First-principles data

Formula & Symmetry & Functional & Density of states at the Fermi level [per eV per atom] \\
\hline
La11Pd4Ga9 & Cmmm, No. 65 & r²SCAN & 0.55 \\
Y3MgAl2 & P4/mmm, No. 123 & r²SCAN & 0.50 \\
rocksalt LuSe & - & r²SCAN & 0.46 \\
PdAu2Ga4 & C2/m & r²SCAN & 0.26 \\
BaSrCa2Pd & P4/mmm & r²SCAN & 0.66 \\
Sc2MnPd & P4/mmm, No. 123 & r²SCAN & 0.81 \\
TiV2Al3 & Cmmm, No. 65 & r²SCAN & 0.48 \\
La9Rh4Ir2 & P-3c1, No. 165 & r²SCAN & 0.48 \\